Relaxed structures from a DFT study of these cases:
- an As vacancy with added 2 F near the interface of Al2O3 on Ga-terminated GaAs(001)
- an As vacancy near the interface of Al2O3 on Ga-terminated GaAs(001)

They can include metastable forms and reference structures, such as a clean host or a free molecule. Learned potentials proposed many of the starting structures, and made any amorphous part.

A periodic cell (Al56As47F2Ga56H2O95, net moment 1 μB), relaxed in HSE06:
258
Lattice="11.3358 0 0 0 11.3358 0 -0.0466 0.1965 31.2178" pbc="T T T"
Ga 8.658 8.696 0.146
Ga 8.156 2.743 0.249
O 1.735 4.093 0.229
Ga 2.567 8.825 0.223
Ga 5.79 5.499 0.313
Ga 0.122 11.256 0.306
Ga 5.255 0.472 0.474
Ga 2.852 2.905 0.965
As 9.797 4.298 1.377
As 1.242 7.16 1.464
As 7.048 7.271 1.473
As 4.084 10.063 1.699
As 9.875 10.063 1.731
As 1.317 1.343 1.907
As 6.944 1.47 1.867
As 4.353 4.45 1.946
Ga 8.438 5.748 2.905
Ga 11.197 2.975 2.981
Ga 2.67 5.85 3.024
Ga 11.272 8.538 3.043
Ga 5.587 8.608 2.989
Ga 8.424 0.05 3.186
Ga 5.678 2.973 3.325
Ga 2.76 11.354 3.289
As 1.298 4.362 4.439
As 9.818 7.135 4.437
As 9.816 1.575 4.495
As 4.132 7.238 4.452
As 6.963 9.967 4.517
As 4.172 1.52 4.604
As 7.108 4.447 4.56
As 1.29 9.934 4.575
Ga 11.222 0.11 5.901
Ga 2.7 2.959 5.926
Ga 5.557 5.813 5.883
Ga 11.235 5.759 5.895
Ga 8.406 8.549 5.894
Ga 5.583 0.079 5.974
Ga 8.443 2.964 5.966
Ga 2.749 8.586 5.969
As 1.293 1.519 7.342
As 7.003 1.529 7.344
As 4.147 4.382 7.308
As 1.306 7.171 7.348
As 6.964 7.194 7.345
As 9.806 10.012 7.303
As 9.844 4.37 7.374
As 4.135 10.025 7.383
Ga 8.417 0.098 8.74
Ga 5.548 2.94 8.728
Ga 2.693 0.102 8.787
Ga 11.228 2.929 8.78
Ga 2.742 5.779 8.754
Ga 8.387 5.779 8.758
Ga 5.557 8.611 8.781
Ga 11.223 8.618 8.751
As 1.321 4.359 10.148
As 4.136 1.528 10.161
As 9.805 1.5 10.198
As 6.959 4.356 10.155
As 4.119 7.217 10.196
As 9.795 7.212 10.174
As 1.265 10.025 10.227
As 6.999 10.038 10.157
Ga 11.251 5.793 11.546
Ga 5.559 0.091 11.555
Ga 2.699 2.933 11.564
Ga 8.365 2.935 11.568
Ga 5.557 5.795 11.573
Ga 8.365 8.616 11.603
Ga 11.187 0.105 11.681
Ga 2.703 8.619 11.662
As 9.854 4.337 12.923
As 4.074 4.4 12.936
As 1.325 1.541 13.041
As 6.887 1.572 12.998
As 6.937 7.228 13.002
As 4.203 10.033 13.014
As 1.254 7.171 13.059
As 9.729 10.004 13.124
Ga 8.453 5.796 14.245
Ga 2.834 0.153 14.404
Ga 8.367 0.27 14.416
Ga 5.421 3.017 14.379
Ga 11.246 2.999 14.43
Ga 2.706 5.736 14.456
Ga 11.239 8.632 14.53
Ga 5.533 8.601 14.566
As 6.967 4.457 15.571
As 9.87 1.529 15.847
As 1.562 9.965 15.779
F 6.979 11.186 15.815
As 4.045 1.691 15.946
As 9.792 7.074 15.858
As 3.982 7.186 15.898
As 1.312 4.315 15.959
Ga 8.241 2.97 16.914
Ga 0.201 0.152 17.008
Ga 5.604 5.817 17.06
Ga 5.824 0.605 17.156
Ga 0.152 5.986 17.349
Ga 2.331 2.731 17.618
Ga 8.306 7.903 17.573
Ga 2.685 8.553 17.673
F 7.925 9.635 17.788
O 7.01 1.855 17.898
O 0.955 7.659 17.917
H 5.017 4.723 18.047
O 6.681 7.098 17.978
O 1.273 1.221 18.194
O 8.736 3.722 18.49
O 11.211 10.353 18.464
O 4.944 11.192 18.587
O 4.345 8.351 18.654
O 11.293 5.055 18.934
Al 11.183 8.649 18.884
O 2.824 3.88 19.003
O 9.609 7.765 18.991
O 2.388 9.988 19.182
Al 7.577 2.447 19.528
Al 5.847 7.597 19.549
Al 1.152 11.264 19.561
Al 10.062 3.886 19.712
Al 4.066 9.702 19.789
Al 5.274 0.756 20.03
O 6.42 3.78 20.099
Al 4.411 4.038 20.064
Al 1.408 4.739 20.141
O 4.953 6.04 20.231
O 6.972 0.748 20.314
O 9.161 2.321 20.336
O 1.913 6.579 20.305
O 0.366 3.16 20.377
O 7.369 6.905 20.426
O 6.084 9.275 20.47
O 4.394 2.201 20.611
Al 8.93 7.628 20.65
O 0.092 8.625 20.654
Al 7.254 5.195 20.829
O 10.933 11.283 20.784
O 9.076 4.932 20.891
O 1.894 0.87 20.999
Al 3.5 6.673 21.051
O 8.786 9.334 21.102
O 4.323 11.011 21.102
O 3.856 8.426 21.172
Al 7.375 10.473 21.181
O 3.123 4.631 21.278
Al 9.767 1.12 21.358
Al 0.623 7.067 21.446
Al 10.439 9.8 21.605
Al 0.93 2.183 21.682
O 0.341 5.286 21.671
Al 3.455 1.152 21.757
O 9.947 7.133 22.093
O 8.604 0.214 22.221
Al 5.08 9.226 22.241
Al 10.034 5.252 22.422
O 6.786 5.193 22.543
O 10.794 1.828 22.633
O 2.178 2.744 22.828
O 6.511 10.305 22.832
O 3.578 6.541 22.92
Al 3.003 4.463 23.036
O 1.093 7.664 23.053
O 6.077 7.846 23.051
O 6.704 2.1 23.263
O 9.053 3.845 23.331
Al 5.415 6.162 23.339
O 10.779 9.68 23.342
O 4.024 0.835 23.41
Al 7.261 3.781 23.52
O 4.652 4.365 23.624
O 3.769 9.394 23.591
Al 7.687 0.326 23.747
Al 10.697 7.609 23.846
Al 2.692 7.911 23.805
Al 9.867 2.442 24.01
O 10.668 5.813 24.05
Al 7.168 8.848 24.1
O 1.525 0.674 24.272
Al 5.357 1.601 24.261
Al 3.112 10.888 24.426
Al 0.415 10.656 24.48
Al 1.56 2.563 24.608
O 2.05 4.433 24.563
O 8.272 10.177 24.574
O 8.804 7.8 24.696
O 8.781 1.379 24.837
O 11.181 3.068 24.97
O 1.804 9.676 25.003
O 5.319 6.27 25.089
O 6.444 0.482 25.2
O 6.835 4.2 25.163
Al 5.027 4.44 25.412
Al 10.892 4.784 25.413
O 4.691 2.631 25.499
O 2.358 7.176 25.483
Al 9.516 9.375 25.501
O 11.054 8.172 25.579
O 6.136 8.944 25.627
O 10.64 10.771 25.83
O 4.014 11.39 25.907
Al 2.263 5.451 26.018
Al 1.367 8.461 26.226
O 9.41 5.119 26.338
Al 5.871 7.324 26.346
Al 7.806 1.14 26.409
O 2.042 2.286 26.37
Al 5.665 10.516 26.362
Al 8.976 7.094 26.503
Al 3.716 1.715 26.585
O 3.771 4.851 26.644
Al 7.622 4.561 26.719
O 0.647 5.217 26.743
O 7.358 6.497 26.823
O 7.933 2.769 27.034
O 8.901 8.907 27.095
O 4.625 7.234 27.584
Al 10.547 11.078 27.557
O 6.689 11.487 27.603
O 9.082 0.675 27.797
Al 0.869 2.295 27.763
O 6.056 4.522 27.787
O 2.098 9.019 27.751
O 4.834 9.838 27.835
O 0.704 0.553 28.023
O 10.68 3.154 27.989
O 9.957 6.909 27.993
Al 10.406 5.166 28.091
O 4.357 1.67 28.202
Al 4.512 5.535 28.251
Al 9.021 2.644 28.421
Al 3.753 8.538 28.386
O 11.019 9.696 28.517
O 8.624 4.505 28.732
Al 9.671 8.542 28.759
Al 4.838 11.312 28.758
Al 1.432 10.354 28.913
O 1.87 2.838 29.105
O 3.033 5.385 29.098
Al 7.697 11.452 29.206
Al 6.95 4.856 29.276
O 3.032 11.29 29.277
Al 3.141 1.715 29.514
O 0.097 5.34 29.576
O 5.683 6.024 29.72
O 8.423 9.84 29.704
Al 1.716 4.577 29.773
O 8.292 1.844 29.87
O 3.513 8.485 30.061
O 6.011 11.45 30.074
H 10.76 0.962 30.39
O 9.779 7.722 30.462
O 1.181 10.157 30.697
O 6.904 4.227 30.91
O 3.928 1.969 31.043
Ga 10.854 6.255 31.127

A periodic cell (Al56As47F2Ga56H2O95, charge -1), relaxed in HSE06:
258
Lattice="11.3358 0 0 0 11.3358 0 -0.0466 0.1965 31.2178" pbc="T T T"
Ga 8.65 8.704 0.142
O 1.733 4.099 0.216
Ga 2.563 8.834 0.215
Ga 8.149 2.749 0.253
Ga 5.783 5.503 0.319
Ga 0.114 11.261 0.307
Ga 5.245 0.476 0.463
Ga 2.842 2.908 0.959
As 9.791 4.302 1.38
As 1.236 7.166 1.465
As 7.041 7.274 1.478
As 4.078 10.066 1.696
As 9.865 10.065 1.734
As 1.308 1.347 1.908
As 6.932 1.468 1.865
As 4.341 4.448 1.95
Ga 8.425 5.744 2.916
Ga 11.182 2.969 2.995
Ga 2.656 5.845 3.036
Ga 5.574 8.604 2.998
Ga 11.258 8.534 3.053
Ga 8.406 0.044 3.196
Ga 5.66 2.964 3.334
Ga 2.746 11.35 3.293
As 9.803 7.128 4.447
As 9.799 1.567 4.506
As 1.281 4.355 4.451
As 4.118 7.234 4.461
As 6.947 9.958 4.531
As 4.154 1.51 4.614
As 7.092 4.439 4.568
As 1.276 9.929 4.582
Ga 11.2 0.096 5.922
Ga 2.676 2.942 5.947
Ga 11.21 5.744 5.916
Ga 5.538 5.803 5.901
Ga 8.388 8.534 5.919
Ga 5.556 0.063 5.995
Ga 8.421 2.953 5.986
Ga 2.729 8.576 5.987
As 4.127 4.366 7.319
As 9.787 9.997 7.325
As 1.265 1.503 7.365
As 6.982 1.507 7.355
As 9.819 4.354 7.398
As 1.282 7.159 7.357
As 6.944 7.175 7.369
As 4.107 10.012 7.409
Ga 5.518 2.909 8.744
Ga 2.652 0.079 8.83
Ga 8.39 0.079 8.776
Ga 11.187 2.9 8.819
Ga 2.709 5.758 8.768
Ga 8.358 5.753 8.804
Ga 5.54 8.6 8.81
Ga 11.201 8.595 8.783
As 4.107 1.506 10.181
As 9.773 1.469 10.244
As 1.291 4.337 10.163
As 6.942 4.286 10.179
As 4.086 7.194 10.198
As 9.768 7.201 10.203
As 6.98 10.018 10.191
As 1.205 10.016 10.274
Ga 5.508 5.718 11.543
Ga 5.56 0.103 11.592
Ga 2.656 2.9 11.59
Ga 11.217 5.766 11.571
Ga 8.312 2.849 11.664
Ga 2.655 8.594 11.667
Ga 8.397 8.65 11.672
Ga 11.081 11.383 11.796
As 9.827 4.3 12.946
As 4.032 4.373 12.948
As 6.936 7.13 12.911
As 4.144 10.04 12.998
As 1.292 1.505 13.064
As 6.867 1.477 13.125
As 1.211 7.165 13.072
As 9.557 10.086 13.294
Ga 8.426 5.76 14.272
Ga 5.407 8.409 14.324
Ga 5.365 2.966 14.394
Ga 2.83 0.176 14.469
Ga 11.196 2.941 14.467
Ga 2.672 5.723 14.457
Ga 11.171 8.667 14.497
Ga 7.796 11.389 15.027
F 6.769 9.317 15.2
As 6.949 4.408 15.579
As 9.798 1.454 15.831
As 9.798 7.061 15.85
As 1.517 9.968 15.778
As 3.99 7.172 15.879
As 4.1 1.624 16.019
As 1.3 4.3 15.953
Ga 8.268 2.958 16.943
Ga 0.176 0.194 17.017
Ga 6.116 0.429 17.014
Ga 5.642 5.824 17.041
Ga 0.166 5.987 17.343
Ga 8.325 7.941 17.532
Ga 2.382 2.724 17.591
Ga 2.688 8.599 17.643
F 8.001 9.695 17.751
O 6.997 1.898 17.95
O 0.973 7.665 17.913
O 6.711 7.125 17.955
H 5.032 4.774 18.072
O 1.291 1.24 18.198
O 8.76 3.762 18.505
O 11.247 10.367 18.481
O 5.067 11.126 18.482
O 4.366 8.331 18.612
O -0.02 5.077 18.946
Al 11.2 8.661 18.869
O 2.836 3.908 18.976
O 9.62 7.798 18.976
O 2.452 10.024 19.144
Al 7.61 2.489 19.538
Al 5.876 7.598 19.524
Al 1.2 11.281 19.538
Al 10.093 3.904 19.715
Al 4.156 9.73 19.696
Al 5.352 0.781 19.864
Al 4.436 4.062 20.019
O 6.452 3.811 20.122
Al 1.445 4.743 20.126
O 4.979 6.065 20.226
O 7.018 0.76 20.31
O 9.193 2.348 20.347
O 1.935 6.593 20.297
O 0.396 3.173 20.387
O 7.399 6.917 20.415
O 6.132 9.27 20.441
O 4.438 2.202 20.49
Al 8.951 7.657 20.633
O 0.118 8.639 20.643
Al 7.29 5.216 20.836
O 10.975 11.311 20.797
O 9.107 4.948 20.904
O 1.946 0.884 20.997
Al 3.526 6.715 21.018
O 4.416 11.034 20.999
O 3.887 8.462 21.124
O 8.814 9.363 21.095
Al 7.398 10.5 21.162
O 3.151 4.633 21.255
Al 9.796 1.14 21.359
Al 0.648 7.081 21.432
Al 3.555 1.126 21.644
Al 10.471 9.819 21.589
Al 0.966 2.187 21.686
O 0.374 5.307 21.682
O 9.966 7.159 22.085
O 8.63 0.239 22.225
Al 5.105 9.246 22.191
Al 10.063 5.277 22.419
O 10.818 1.844 22.643
O 6.809 5.225 22.55
O 2.148 2.812 22.847
O 6.529 10.323 22.814
O 3.586 6.58 22.891
Al 2.991 4.494 23.014
O 1.107 7.693 23.042
O 6.086 7.872 23.034
O 4.041 0.864 23.337
O 6.718 2.132 23.253
O 9.07 3.873 23.342
Al 5.418 6.189 23.314
O 10.788 9.702 23.336
Al 7.279 3.811 23.518
O 3.778 9.432 23.544
O 4.648 4.402 23.6
Al 7.699 0.356 23.734
Al 10.713 7.642 23.827
Al 2.707 7.947 23.781
Al 9.883 2.465 24.006
O 10.677 5.848 24.052
Al 7.171 8.881 24.078
Al 5.356 1.63 24.225
O 1.54 0.706 24.26
Al 3.118 10.927 24.37
Al 0.426 10.69 24.464
Al 1.563 2.61 24.597
O 2.058 4.484 24.568
O 8.272 10.209 24.575
O 8.809 7.83 24.688
O 8.788 1.408 24.836
O 11.185 3.098 24.98
O 1.82 9.705 24.972
O 5.316 6.299 25.069
O 6.444 0.516 25.181
O 6.827 4.22 25.16
Al 5.015 4.469 25.38
Al 10.899 4.816 25.411
O 4.674 2.657 25.461
O 2.378 7.213 25.471
Al 9.525 9.401 25.485
O 11.064 8.201 25.567
O 6.134 8.971 25.608
O 10.653 10.796 25.819
O 4.017 11.422 25.86
Al 2.272 5.492 26.016
Al 1.378 8.497 26.198
O 9.412 5.142 26.336
Al 5.87 7.349 26.325
Al 5.661 10.546 26.332
Al 7.806 1.168 26.396
O 2.041 2.314 26.36
Al 8.977 7.122 26.489
Al 3.713 1.738 26.556
O 3.782 4.882 26.638
Al 7.616 4.587 26.711
O 0.652 5.253 26.745
O 7.356 6.524 26.806
O 7.933 2.794 27.033
O 8.911 8.937 27.084
Al 10.546 11.098 27.547
O 6.684 0.175 27.588
O 4.634 7.26 27.579
Al 0.868 2.318 27.749
O 2.095 9.05 27.733
O 9.079 0.692 27.789
O 6.065 4.547 27.794
O 4.823 9.868 27.804
O 0.701 0.577 28.016
O 10.68 3.176 27.985
O 9.951 6.934 27.986
Al 10.406 5.193 28.086
O 4.353 1.69 28.175
Al 4.522 5.56 28.247
Al 9.02 2.669 28.42
Al 3.75 8.566 28.366
O 11.017 9.722 28.518
O 8.631 4.528 28.741
Al 4.842 11.337 28.734
Al 9.669 8.565 28.752
Al 1.431 10.377 28.905
O 1.871 2.86 29.09
O 3.041 5.404 29.093
Al 7.697 11.469 29.192
Al 6.956 4.876 29.283
O 3.033 11.311 29.26
Al 3.141 1.735 29.495
O 0.1 5.364 29.57
O 5.686 6.044 29.727
O 8.417 9.854 29.697
Al 1.719 4.597 29.763
O 8.289 1.859 29.864
O 3.502 8.509 30.041
O 6.006 11.467 30.058
H 10.749 0.963 30.389
O 9.774 7.736 30.456
O 1.183 10.175 30.691
O 6.897 4.233 30.911
O 3.923 1.979 31.029
Ga 10.85 6.266 31.127
